{"compound": "Li10Rh2H7", "space_group": "P-3m1", "system": "reaction: release_H2", "method": "the RPA on a reaction (on r2SCAN's orbitals)", "energy required to liberate one H2 molecule at the RPA level [eV per molecule]": 1.82}
{"compound": "RbK3Na2Al2H12", "space_group": "P4/nmm", "method": "the RPA on a reaction (on r2SCAN's orbitals)", "energy required to liberate one H2 molecule at the RPA level [eV per molecule]": 1.11}
{"compound": "Sc7Pd3H8", "space_group": "P63mc", "method": "the RPA on a reaction (on r2SCAN's orbitals, with some energies from r2SCAN)", "remark": "with the correction of another form of a product", "energy required to liberate one H2 molecule at the RPA level [eV per molecule]": 0.69}